MACE-MPA-0 (machine-learned potential) gives ordered Cs₀.₂₅Rb₀.₇₅ScS₂ in R3m, rhombohedral a formation enthalpy of -1.69 eV atom⁻¹.